Computed values

DD-r²SCAN gives B incorporated on the C sublattice complexed with P incorporated on the Si sublattice in 3C-silicon carbide (lowest-energy configuration for each charge state) (remark: not checked against measurements) a defect relaxation volume for q = 0 of 2.5 Å³, a strain derivative of the formation energy in charge state 0 under tensile biaxial strain in the (001) plane of -49 meV/%, a lowest slope of formation energy vs. tensile strain among defect orientations, uniaxial stress along [110], charge 0 of -27 meV/% and a dE_f/dε for uniaxial stress ∥ [110] (ε > 0 in tension, q = 0, max. over orientations) of -25 meV/%.
DFT (r2SCAN) gives B on Si's site next to a vacancy of Si in diamond cubic Si (space group Fd-3m) (in its lowest form at each charge) (remark: the spin is unsure) a relaxation volume ΔV<sub>rel</sub> of the -1 charge state, Fermi energy at the valence band edge of -20.9 Å³, a V<sub>rel</sub> (q = -1, E<sub>F</sub> = CBM) of -18.0 Å³, a dE_f/dε_∥ ((001) biaxial strain, tension positive, charge state -1, E<sub>F</sub> = E<sub>VBM</sub>) of 160 meV/%, a strain derivative of the defect formation energy for uniaxial stress along [110] (tensile strain positive), charge state -1, E<sub>F</sub> at the VBM, minimum over defect orientations of 53 meV/% and a maximum strain derivative of the defect formation energy over orientations, uniaxial tension along [110], charge state -1, Fermi level at the VBM of 97 meV/%.
DFT (r2SCAN) gives a Mn interstitial defect in monoclinic hafnia (lowest-energy structure on the migration pathway) (remark: a rival form or path lies close; not checked against measurements) a relaxation volume ΔV<sub>rel</sub> of the +3 charge state, Fermi energy at the valence band edge of 8.3 Å³ and a V<sub>rel</sub> (q = +3, E<sub>F</sub> = CBM) of 10.9 Å³.
hybrid DFT (HSE06) gives Li incorporated on the Ga sublattice complexed with a N-site vacancy in hexagonal gallium(III) nitride (lowest-energy configuration for each charge state) (remark: not checked against measurements) a relaxation volume ΔV<sub>rel</sub> of the +1 charge state, Fermi energy at the valence band edge of 8.4 Å³, a V<sub>rel</sub> (q = +1, E<sub>F</sub> = CBM) of 14.5 Å³, a dE_f/dε_∥ ((001) biaxial strain, tension positive, charge state +1, E<sub>F</sub> = E<sub>VBM</sub>) of -195 meV/%, a strain derivative of the defect formation energy for uniaxial stress along [100] (tensile strain positive), charge state +1, E<sub>F</sub> at the VBM, minimum over defect orientations of -76 meV/% and a maximum strain derivative of the defect formation energy over orientations, uniaxial tension along [100], charge state +1, Fermi level at the VBM of -61 meV/%.
hybrid DFT (HSE06) predicts that Mg incorporated on the Al sublattice complexed with a N-site vacancy in 2H-aluminum nitride (lowest-energy configuration for each charge state) (remark: not checked against measurements) has a relaxation volume ΔV<sub>rel</sub> of the +2 charge state, Fermi energy at the valence band edge of 11.2 Å³, a V<sub>rel</sub> (q = +2, E<sub>F</sub> = CBM) of 25.2 Å³, a dE_f/dε_∥ ((001) biaxial strain, tension positive, charge state +2, E<sub>F</sub> = E<sub>VBM</sub>) of -75 meV/%, a strain derivative of the defect formation energy for uniaxial stress along [100] (tensile strain positive), charge state +2, E<sub>F</sub> at the VBM, minimum over defect orientations of -43 meV/% and a maximum strain derivative of the defect formation energy over orientations, uniaxial tension along [100], charge state +2, Fermi level at the VBM of -18 meV/%.